Calculated properties

At the WC level, TaPt (space group Cmcm) shows a density of states within about 0.2 eV of the Fermi level of 0.903 states/eV per atom and a mean Fermi velocity of 3.178 10⁵ m/s. At the SCAN level, YPd2Ga (space group P6_3/mmc, no. 194) (P = 9 GPa) shows a density of states within about 0.2 eV of the Fermi level of 0.506 states/eV per atom. At the r2SCAN level, Hf2GaAl3 (space group R-3m) shows a density of states within about 0.2 eV of the Fermi level of 0.301 states/eV per atom. At the HSE06 level, ZrCoNiSi2 (space group I-4m2) (-1% uniaxial strain along [001]) shows a density of states within about 0.2 eV of the Fermi level of 0.242 states/eV per atom, a spin polarisation near the Fermi level of 16.89 %, a largest spin moment on one atom of 1.508 μB, an energy relative to the unstrained cell of 0.929 meV/atom and a uniaxial stress, positive in tension of -2.141 GPa.